Calculated properties

Crystal, System, Method, Remark, "Effective migration barrier over 10 Å, measured from the lowest site [eV]"
amorphous Si3N4 with one added Mn atom, "q = +1 e, averaged over the simulation cells", DD-PBE0 on r2SCAN geometries, not checked against measurements; a learned potential made the glass; the guest binds to a flaw of the glass in some cells; a lower path may be missing, 3.58